Calculated properties

amorphous SiO2 dried to 1.4 free OH per nm², with strained Si atoms exposed, reaction MoO2Cl2 → MoO2Cl2* (in which the surface's O-Si bond parts) at a full inhibitor layer of (dimethylamino)trimethylsilane (bound by SiMe3(NMe2) → SiC3H9* + C2H6N*; 0.7 per nm²), 1.45 nm² of surface per supercell
functional: r2SCAN+rVV10
remark: an unconfirmed saddle; one patch of a glass that a learned potential made; the slab has a lower form
smaller reactive O-Si separation at the transition state: 1.80 Å
longer reacting O-Si distance at the transition state: 2.04 Å
interatomic distance between the reacting molybdenum and oxygen atoms at the transition state: 2.23 Å